Computed values

crystal & case & method & remark & quadrupole coupling C_Q of ⁶⁷Zn [MHz] & field-gradient asymmetry η \\
\hline
a-InGaZnO$_4$ (low density, 5.24 g/cc) & Zn atom (bonded to 4 O; 3.73 Å from the defect) at an O vacancy (charge +2; the missing O was bonded to 1 In, 2 Ga and 1 Zn; nearest metals Ga at 1.9 Å, Ga at 2.0 Å, Zn at 2.1 Å, In at 2.5 Å and Zn at 3.7 Å) & DFT-r2SCAN & such values missed their lab check; a learned potential made the glass; includes a lasting rearrangement of the glass & 24.0 & 0.17 \\